Calculated properties

a Si dangling bond (backed by two Si and one Ge) near the interface of SiO2 on Si0.75Ge0.25(110) strained to Si, 0.8 Å into the Si0.75Ge0.25 from interface 2, total charge 0, reaction: Si• + H2O → Si-OH + H / HSE06 (remark: one path at one site in one model; the bonds that change differ from those named; the released atom ends up bonded, not free; an end point may not be fully relaxed; not checked against measurements) / apparent activation energy relative to the separated neutral dangling bond and gas-phase H$_{2}$O 1.17 eV / energy of the final state with respect to the neutral dangling bond plus free H$_{2}$O 0.76 eV
antimony ad-atom on a free-standing GaSe sheet one layer thick / HSE06 (remark: a charge is only barely stable) / most stable charge state for E$_{F}$ at midgap 0.00 e / highest thermodynamically stable charge state 1 e / minimum stable defect charge q$_{min}$ -1 e
the reaction SiH2Cl2* → SiHCl2* + H* on Si-terminated NbSi2(10-12) precovered with 5.2 I per nm², 1.53 nm² cell / harmonic transition-state theory on rev-vdW-DF2 (remark: this method missed its lab check on clean surfaces' barriers; the layer rearranges into a higher form than its reference, and a lower one may exist; the barrier may be far too high, as the top wasn't joined to the reactant; no saddle, as the path falls straight to the products) / log10 of the site-normalized backward rate constant in s⁻¹ at unit coverages, 300 °C 6.2
A-type La$_{2}$O$_{3}$, substitutional Fe on the La site, net spin moment: 7 μB for charge +2, 6 μB for charge +1 / r2SCAN (remark: the spin is unsure; such values missed their lab check) / reorganisation energy λ for q = +1, starting at the q = +2 equilibrium geometry 0.85 eV